Calculated properties

Task: estimate the r²SCAN+SOC result for the V4AuAsN2(11-20) surface (P-6m2) (7.5 Å slab).
Answer: electron work function 4.41 eV

Task: estimate the PBEsol result for the SrCuMnSe3(010) surface (P21/m) (7.8 Å slab).
Answer: surface energy 0.49 J/m^2

Q: What does r2SCAN give for PbGeO4 (Pnc2)?
A: The Debye temperature derived from elastic moduli is 297.8 K.

Task: estimate the r2SCAN result for a neutral Al vacancy in HfCrRuAl (F-43m) (32-atom cell) (remark: doubtful: the moment doesn't fit the electron count, so bands are partly filled on this k-mesh).
Answer: total spin magnetic moment of the cell 25.69 μ_B and largest on-site spin moment 3.361 μ_B

Task: estimate the r2SCAN result for MgY4Ag5 (P4/mmm).
Answer: cell length a 3.594 angstrom and unit-cell edge length c 17.66 angstrom

Task: estimate the HSE06 result for a neutral chlorine vacancy in Sn2F3Cl (P213) (24 atoms per supercell).
Answer: calculated largest energy gap near the Fermi level 3.243 eV, calculated energy gap between occupied and unoccupied states 0.320 eV, total spin magnetic moment of the cell 1 μ_B and largest on-site spin moment 0.027 μ_B

Q: What does HSE06 give for InPS3Se (P1)?
A: The calculated largest energy gap near the Fermi level is 3.211 eV and the calculated energy gap between occupied and unoccupied states is 3.211 eV.

Task: estimate the MACE-MPA-0 (machine-learned potential) result for a cobalt-for-iridium substitution in Hf2MnIr (Fm-3m) (substituted fraction x = 1/8).
Answer: ΔE_sub 1.36 eV

Task: estimate the PBEsol result for the (100) surface of Co2N (Pnnm) (8.4 Å film).
Answer: avg. NN distance r_NN 1.840 angstrom, vertical distance between the film's topmost and bottommost nuclei 7.385 angstrom and shortest interatomic distance 1.774 angstrom

Task: estimate the rVV10 result for a sheet of Ta2WMoO11 (R3m) (1 layer).
Answer: effective mass of electrons 0.65 m₀

Q: What does PBEsol give for Sr substituting for Ba in BaTiBi3 (P63/mmc) (1 in 6)?
A: The D(E) averaged from about 0.4 eV below to about 0.4 eV above E_F is 0.652 states/eV per atom.

Task: estimate the optB88-vdW result for the Zr2MoAu(110) surface (P4/mmm) (4.8 Å slab) (remark: doubtful: it includes the strain energy of another functional's geometry).
Answer: surface energy 1.77 J/m^2

Q: What does vdW-DF-cx give for the (010) surface of Hg2Zn3S4Se (Cm) (5.9 Å film)?
A: The calculated smallest valence-to-conduction band gap at the same k-point is 1.901 eV.

Q: What does LC-ωPBE give for Cl substituting for F (site 4 of 5) in NaZr2VF11 (C2/m) (1 in 22)?
A: The calculated energy gap between occupied and unoccupied states is 8.800 eV, the total spin magnetic moment of the cell is 6 μ_B and the largest on-site spin moment is 2.448 μ_B.

Q: What does HSE06 give for a nitrogen-for-carbon substitution (next to 4 Si) in Ti2Si3C5 (Imm2) (substituted fraction x = 1/25) (remark: doubtful: it includes the strain energy of another functional's geometry)?
A: The ΔE_sub is -1.45 eV.

Task: estimate the PBEsol result for the (001) surface of Ag2ClF2 (Fddd) (7.1 Å film).
Answer: D(E) averaged from about 0.2 eV below to about 0.2 eV above E_F 0.504 states/eV per atom

Task: estimate the HSE06 result for the KHgTlTe(110) surface (F-43m) (11.3 Å slab) (remark: doubtful: the cells may differ in a second way, such as a distortion that only some of them made, so their differences needn't come from the stated change).
Answer: electron affinity χ 2.42 eV

Q: What does r2SCAN give for CaNi4Au8 (C2/m)?
A: The cell length a is 10.39 angstrom, the b is 8.996 angstrom and the unit-cell edge length c is 5.220 angstrom.

Task: estimate the HSEsol result for the (0001) facet of bismuth selenide (Bi2Se3) (R-3c) (13.0 Å slab).
Answer: IP 5.19 eV

Q: What does r2SCAN give for a cadmium-for-indium substitution (site 2 of 3) in Ba2Pd3AgIn4 (C222) (substituted fraction x = 1/12)?
A: The D(E) averaged from about 0.4 eV below to about 0.4 eV above E_F is 0.543 states/eV per atom.

Task: estimate the r²SCAN+rVV10 result for Y2Au2Sn (P42/mnm).
Answer: E_form -0.94 eV atom⁻¹

Task: estimate the HSE06 result for the (100) surface of KSnBr3 (Cmcm) (4.3 Å film).
Answer: calculated smallest valence-to-conduction band gap at the same k-point 3.142 eV

Q: What does PBEsol give for a neutral oxygen vacancy (next to 1 H and 1 S) in H2ZnSO5 (C2/c) (supercell size: 36 atoms, reference: pure elements)?
A: The formation energy E_f is 3.01 eV.

Q: What does HSE06 give for a selenium-for-silver substitution in alpha-silver gallium oxide (R-3m) (substituted fraction x = 1/7)?
A: The calculated largest energy gap near the Fermi level is 1.243 eV, the calculated energy gap between occupied and unoccupied states is 0.000 eV, the total spin magnetic moment of the cell is 0.999 μ_B and the largest on-site spin moment is 0.295 μ_B.
Experimentally, undoped AgGaO2 (α, delafossite, R-3m) has a band gap of 2.38 eV.